First-principles data

Within HSE06 ΔSCF on r²SCAN geometries, amorphous InGaZnO₄ with a low mass density of 4.75 g cm⁻³ (quenched, defect-free, sample ID 8) (remark: such values missed their lab check; a learned potential made the glass) is found to have a change in mean BE(O 1s) − mean BE(In 3d) vs. crystalline In₂O₃ of 0.00 eV, a shift in the mean binding-energy separation (O 1s minus Ga 2p) with respect to crystalline β-Ga₂O₃ of -0.35 eV and a change in mean BE(O 1s) − mean BE(Zn 2p) vs. crystalline ZnO of -0.46 eV.